Simulation summary

| crystal | method | spacing [Å] |
|---|---|---|
| Pt(111) on a ZrO2(−111) (baddeleyite structure) substrate | r2SCAN+rVV10 | 1.64 |